Computed values

crystal & symmetry & system & method & remark & result & expt. \\
\hline
beta-MgPd$_3$ & - & (111) face, 6.8 Å slab & DFT (LDA) & - & calculated band gap 0.00 eV & - \\
HgZn$_2$SeTe$_2$ & #156 & (11$\bar{2}$0) face, 6.4 Å slab & DFT-PBE & - & calculated smallest direct gap 1.738 eV & - \\
IrO2 & P42/mnm & (001) surface, 4.8 Å film & rVV10 & - & work function 5.06 eV & - \\
Zn$_2$TeSe & #115 & neutral Zn on the Te site (Zn$_{Te}$), 32-site supercell & DFT-PBEsol & - & mean outward shift of the defect site's first shell of neighbours -0.211 Å; largest shift of a host atom 0.656 Å & - \\
Al$_2$AsSb & #1 & - & RPBE & - & calculated widest gap near the Fermi level 0.699 eV; calculated gap between filled and empty levels 0.699 eV & - \\
WMoSe$_2$S$_2$ & #187 & neutral W on the Se site (W$_{Se}$), 24-atom supercell, elemental reference states & MACE-MPA-0 (machine-learned potential) & doubtful: it includes the strain energy of another functional's geometry & defect formation energy 4.63 eV & - \\
PbCdSe2 & R-3m & (11-20) surface, 4.2 Å film & DFT-PBEsol & - & electron affinity 3.52 eV & - \\
rock-salt NaCl & Fm-3m & (001) surface, 14.0 Å film & vdW-DF-cx & - & electron affinity 1.16 eV & NaCl (Fm-3m): electron affinity 0.5 eV (single crystal, from Ag vacuum threshold minus Ag contact barrier, internal photoemission threshold) \\